First-principles data

* In2Al3Ga3N2As6 (C2): DFT-PBE mean distance from Ga to its nearest neighbour 2.151 Å, mean distance from Al to its nearest neighbour 2.075 Å